SnZr2 (I4/mcm, #140); r2SCAN+SOC; N(E) within ~0.4 eV of EF: 0.525 states/eV per atom
RhMg2Ca (Pnma, #62), manganese substitutional on magnesium (MnMg), 1 of 16 replaced; HSE06; N(E) within ~0.4 eV of EF: 0.397 states/eV per atom; spin polarization around the Fermi energy: -1.60 %; M_tot per cell: 4.545 μB; largest local spin magnetic moment μ_spin: 4.364 μB
Co5IrSc6 (C2/m, #12), platinum substitutional on cobalt (PtCo) (site 1 of 3), 1 of 15 replaced; r²SCAN; N(E) within ~0.4 eV of EF: 0.428 states/eV per atom; spin polarization around the Fermi energy: 2.40 %; largest local spin magnetic moment μ_spin: 1.173 μB
Ir2PtCo3 (P4/mmm); rVV10; N(E) within ~0.4 eV of EF: 1.333 states/eV per atom; spin polarization around the Fermi energy: -9.60 %; largest local spin magnetic moment μ_spin: 1.271 μB
TiMnTe4 (P-3m1), Sn substituting for Ti, 1 in 4; TASK; N(E) within ~0.4 eV of EF: 0.399 states/eV per atom; spin polarization around the Fermi energy: 36.43 %; largest local spin magnetic moment μ_spin: 3.953 μB
AuCo2Se4 (I41/amd, #141), neutral vacancy on the cobalt sublattice (VCo), calculated in a cell of 28 atoms; r2SCAN+rVV10; N(E) within ~0.4 eV of EF: 0.495 states/eV per atom
PtAg3 (Pm-3m), In substituting for Ag, 1 in 24; HISS; N(E) within ~0.4 eV of EF: 0.184 states/eV per atom
cubic Laves phase Al2U, lutetium substitutional on uranium (LuU), 1 of 8 replaced; HSE06 (remark: doubtful: the cells may be in different spin or electronic states, so their differences needn't come from the stated change); N(E) within ~0.4 eV of EF: 0.472 states/eV per atom; spin polarization around the Fermi energy: 19.16 %; M_tot per cell: 23.46 μB; largest local spin magnetic moment μ_spin: 2.667 μB